{"compound": "Ga3ScO6", "space_group": "R-3", "method": "mTASK", "electron effective mass [mₑ]": 0.32}
{"compound": "CsRbGeCl₄", "space_group": "I4mm", "method": "DFT-LDA", "electron effective mass [mₑ]": 0.19}
{"compound": "MgHgZn2S4", "space_group": "P3m1", "method": "GLLB-SC", "electron effective mass [mₑ]": 0.20}
{"compound": "Mg₂Hf₂GeO₈", "space_group": "C2", "method": "r²SCAN", "remark": "doubtful", "electron effective mass [mₑ]": 0.83}
{"compound": "Cd₃Ga₃Sb₃Se₂S", "space_group": "Cm", "method": "mBEEF", "electron effective mass [mₑ]": 0.05}
{"compound": "Na2TlBiI6", "space_group": "R3", "method": "GGA-PBEsol", "remark": "doubtful", "electron effective mass [mₑ]": 0.68}
{"compound": "KLi₃TiS₄", "space_group": "P4̄3m", "method": "GGA-PBEsol", "electron effective mass [mₑ]": 1.82}
{"compound": "ordered K₀.₇₅Rb₀.₂₅I", "space_group": "Cmmm", "method": "r²SCAN", "electron effective mass [mₑ]": 0.34}
{"compound": "BaSc₂Te₄", "space_group": "Cccm", "method": "r2SCAN+SOC", "remark": "doubtful", "electron effective mass [mₑ]": 1.24}
{"compound": "Zn₃S₂Te", "space_group": "P6₃mc", "method": "TASK", "electron effective mass [mₑ]": 0.23}
{"compound": "ZnSnSbP", "space_group": "Cc", "method": "N12", "remark": "doubtful: the gap is so narrow that the bands may be inverted", "electron effective mass [mₑ]": 0.04}
{"compound": "KTlPb₂Cl₆", "space_group": "R3", "method": "r²SCAN", "electron effective mass [mₑ]": 0.99}
{"compound": "ScTlGeI6", "space_group": "P312", "method": "GGA-PBEsol", "electron effective mass [mₑ]": 2.02}
{"compound": "ScInAl2N4", "space_group": "P-4m2", "method": "GGA-PBEsol", "electron effective mass [mₑ]": 0.27}
{"compound": "BeCd₂ZnSe₄", "space_group": "R3m", "method": "SOGGA", "electron effective mass [mₑ]": 0.10}
{"compound": "InSbS₄", "space_group": "C2/m", "method": "r²SCAN", "remark": "doubtful", "electron effective mass [mₑ]": 0.63}
{"compound": "Ag2ZnSiO4", "space_group": "I-42m", "method": "GGA-PBEsol", "electron effective mass [mₑ]": 0.27}
{"compound": "BaGe₂Te₃", "space_group": "P3̄m1", "method": "revTPSS", "electron effective mass [mₑ]": 0.17}
{"compound": "NaSr₂NSe", "space_group": "P4/mmm", "method": "LMBJ", "electron effective mass [mₑ]": 0.50}
{"compound": "yttrium(III) selenide (Y₂Se₃)", "space_group": "C2/c", "method": "GGA-PBEsol", "electron effective mass [mₑ]": 0.34}
{"compound": "AcAg₂BSe₄", "space_group": "I222", "method": "r²SCAN", "electron effective mass [mₑ]": 0.48}
{"compound": "Pb2SnSTe2", "space_group": "P3m1", "method": "r2SCAN+rVV10", "electron effective mass [mₑ]": 0.14}
{"compound": "Li2CN2", "space_group": "I4/mmm", "method": "GGA-PBEsol", "electron effective mass [mₑ]": 0.74}
{"compound": "CaMg7O8", "space_group": "P3m1", "method": "r²SCAN", "electron effective mass [mₑ]": 0.37}
{"compound": "Sr₃Sc₂O₆", "space_group": "I4/mmm", "method": "r²SCAN", "electron effective mass [mₑ]": 1.32}
{"compound": "Cd₄BeS₄Se", "space_group": "R3m", "method": "r²SCAN", "electron effective mass [mₑ]": 0.17}
{"compound": "BaCdB2O5", "space_group": "C2", "method": "r2SCAN+D3(BJ)", "electron effective mass [mₑ]": 0.55}
{"compound": "ZrSi3Ge4", "space_group": "R3m", "method": "HSE", "remark": "doubtful", "electron effective mass [mₑ]": 0.41}
{"compound": "gallium niobate (GaNbO₄)", "space_group": "I4̄m2", "method": "SCAN+rVV10", "remark": "doubtful", "electron effective mass [mₑ]": 0.56}
{"compound": "Cs4CuBr3", "space_group": "Cmmm", "method": "r²SCAN", "electron effective mass [mₑ]": 0.64}
{"compound": "BaTiPb₂O₆", "space_group": "P4mm", "method": "GGA-PBEsol", "electron effective mass [mₑ]": 0.26}
{"compound": "ordered SnS₀.₅Se₁.₅", "space_group": "C2", "method": "GGA-PBEsol", "electron effective mass [mₑ]": 0.19}